Simulation summary

crystal & space group & case & method & shortest interatomic distance to V at the core in charge state 0 [angstrom] & Löwdin atomic charge of V at the dislocation core (defect charge state 0) [e] & Hirshfeld magnetic moment of V at the dislocation core in charge state 0 [Bohr magnetons] & separation between the most favourable binding site and the centre of the dislocation core in charge state 0 [angstrom] & ΔV/V (Voronoi) of its most favorable site in the clean core (q = 0) [%] \\
\hline
boron nitride & F$\bar{4}$3m, no. 216 & vanadium on the boron site at the undissociated screw dislocation, 1/2⟨110⟩ Burgers vector, ⟨110⟩ line direction, most stable core configuration found, defect spacing 10.2 Å along the line & r2SCAN & 1.81 & 1.16 & 1.63 & 2.4 & 4.6 \\